First-principles data

r2SCAN ΔSCF on r2SCAN+rVV10 geometries gives a Zn atom (in C2H5Zn; bonded to C, and to 3 O of the surface) of the adsorbed product of the step O-H* + ZnEt2 → O-ZnEt* + C2H6 on GaN(0001) with 75% OH and 25% H<sub>2</sub>O on the top-layer Ga sites (coverage 0.95 per nm²) (remark: not checked against measurements; the slab has an unscreened polarization field; the surface is metastable, as it has a lower form; the product may have lower forms) a Zn 2p3/2 core-level binding-energy shift relative to Zn with 2 C neighbours in gaseous DEZ of -2.47 eV, an initial-state part of the Zn 2p3/2 shift (relative to Zn bonded to 2 C in gaseous ZnEt2) of -1.63 eV and a final-state (screening) part of the Zn 2p3/2 shift (relative to Zn bonded to 2 C in gaseous ZnEt2) of -0.84 eV.
r2SCAN ΔSCF on r2SCAN+rVV10 geometries gives a surface Zn atom (bonded to 3 O, and to N of the adsorbate; 1.0 Å below the adsorbate-free surface's top heavy atom) beside intact adsorbed (3-dimethylaminopropyl)dimethylindium on amorphous InGaZnO<sub>4</sub> with 6.9 OH groups/nm² (coverage 0.86 per nm²) (remark: its lab check passed, but had no case like this; one small patch, and a learned potential made the glass; the surface is metastable, as it has a lower form; partly dissociated, with a bond stretched by over 18%; a bond of the surface opens) a Zn 2p3/2 core-level shift with respect to the substrate line of 0.19 eV, an initial-state part of BE(Zn 2p3/2) − BE(substrate Zn 2p3/2) of 0.01 eV and a final-state component of the Zn 2p3/2 CLS (referenced to the substrate line) of 0.18 eV.